crystal; symmetry; method; result
La2Pt4Ga5; Fmmm; r2SCAN; "average Bader volume of La 21.7 Å^3; average Bader volume of Pt 23.2 Å^3; average Bader volume of Ga 15.4 Å^3"
Rb3AcU2O9; P-3m1; r2SCAN; "average Bader charge of Rb 0.85 e; average Bader charge of Ac 2.31 e; average Bader charge of U 2.97 e; average Bader charge of O -1.20 e"
Pd4Sr3Sb4; No. 47; r2SCAN+rVV10; "absorption cross section per unit volume of a small sphere in water from 400 to 700 nm 18 μm²/μm³; absorption cross section per unit volume of a small sphere in water from 700 to 1350 nm 10 μm²/μm³"
HgZrI2; R3m; r2SCAN+rVV10 shifted to the HSE06 gap; "no(589 nm) 3.96; real part of the refractive index for E ∥ c at 589 nm 2.58"